DFT results

Formula	Symmetry	System	Method	Result	experimental value
Cs4TiO4	No. 12	-	DFT (r2SCAN)	average volume per atom 24.7 A^3/atom	-
Ta8SeS3	I4mm	at 12 GPa	r²SCAN+rVV10	mean density of states in a window of roughly ±0.4 eV centred on EF 0.437 states/eV per atom	-
La2Au6Al	No. 164	+1.6% uniaxial strain along [0001]	DFT (r2SCAN)	a-axis lattice constant 6.315 Å; unit-cell edge length c 5.657 Å; D_calc 12.63 g/cm3; ⟨dNN⟩ 2.744 Å; shortest Au nearest-neighbour distance 2.616 Å; longest Au bond length in the first coordination shell 3.407 Å	-
ZrPt3Se6Te2	No. 156	-	rev-vdW-DF2	ΔEf -0.60 eV per atom	-
ordered Si1.5Sn0.5C	No. 156	-	DFT (r2SCAN)	average volume per atom 15.3 A^3/atom	-
Pt2In	No. 194	+1% biaxial strain in the (0001) plane	DFT (PBEsol)	average volume per atom 16.9 A^3/atom	-
Al5N2Sb3	No. 8	-	DFT (PBEsol)	ΔEf -0.39 eV per atom	-
hexagonal WC	P-6m2	+2.4% uniaxial strain along [1-100], other dimensions held	r²SCAN+SOC	mean density of states in a window of roughly ±0.2 eV centred on EF 0.138 states/eV per atom; strain energy 13.22 meV per atom; uniaxial stress (+ tensile, − compressive) 16.51 GPa	-
Hf2MnIr2NiAl2	No. 115	-	DFT (r2SCAN)	calculated band gap 0.00 eV	-
Zr2Sn2S5Se3	No. 156	-	r²SCAN+D3(BJ)	average volume per atom 23.9 A^3/atom	-
Ni	-	+1.5% biaxial strain in the (110) plane, other dimensions held	DFT-LDA	net magnetic moment μ 0.58 μB/atom	unstrained Ni (fcc, Fm-3m): saturation moment per atom 0.61 μB
Cs2NaCoC6N6	No. 225	+1.2% biaxial strain in the (001) plane	DD-r²SCANH	calculated Eg (direct) 9.955 eV	-